Calculated properties

## Zn2GaNO2 in Cmc21, Cd substituting for Ga, 1 in 6
evGW0@r²SCAN results
remark: doubtful
calculated widest gap near the Fermi level: 0.831 eV
calculated gap between filled and empty levels: 0.831 eV

## Sn₂InSbTe₅ in P2₁
r2SCAN results
remark: doubtful: it includes the strain energy of another functional's geometry
formation energy: -0.24 eV per atom

## SrLaIn in P63/mmc
r2SCAN results
lattice constant a: 5.700 Å
lattice constant c: 7.398 Å
density: 5.447 g/cm³
mean distance to the nearest neighbour: 3.427 Å
shortest distance between two atoms: 3.291 Å

## CaAu4Cd2 in I4/mmm, Pt substituting for Au, 1 in 16
PET-OMat-S (machine-learned potential) results
substitution energy: 0.01 eV

## Nb12MoW3 in I4/mmm
SevenNet-l3i5 (machine-learned potential) results
transverse speed of sound in a polycrystal: 1.683 km/s
elastic Debye temperature: 218.1 K

## HfSeH₂ in R3̄m, neutral H vacancy (10-fold site), supercell size: 32 atoms, reference: pure elements
r²SCAN+rVV10 results
formation energy: 0.72 eV

## yttrium tantalate in I4₁md, (110) surface, t_film = 12.2 Å
r2SCAN results
ionization energy: 7.29 eV

## Co₅NiSe₈ in I4̄m2, neutral Ni on the Se site (next to 4 Co), supercell size: 28 atoms, reference: pure elements
PBEsol results
formation energy: 3.36 eV

## Ta2N in P-31m, F substituting for N (site 1 of 2), 1 in 9
rev-vdW-DF2 results
remark: doubtful: it includes the strain energy of another functional's geometry
substitution energy: 3.57 eV

## MgHgZn4Te6 in Cm, Al substituting for Zn (site 1 of 4), 12.5% Al
r2SCAN results
lattice constant a: 16.56 Å
lattice constant b: 4.403 Å
lattice constant c: 10.55 Å
mean distance from the doped site to its 4 nearest neighbours: 2.651 Å
change in volume per atom: 1.331 %

## Rh3Ni4 in I4/mmm, (001) surface, 12.2 Å film
PBEsol results
surface energy: 2.80 J/m²

## MgLaCuZn in F4̄3m
r²SCAN+D4+SOC results
density of states within about 0.2 eV of the Fermi level: 0.466 states/eV per atom
mean Fermi velocity: 4.453 10⁵ m/s